LiCr2F6 (Pc, #7) by r²SCAN+U → volume 11 Å³ per atom
Tl2CdBrCl3 (Ama2) by DFT (PBE) → calculated least direct gap 3.29 eV
Be2B2PN5 (C2, #5) by HSE06 hybrid DFT → calculated least direct gap 5.23 eV
Nowotny–Juza LiZnP by HSE06 hybrid DFT → calculated least direct gap 2.65 eV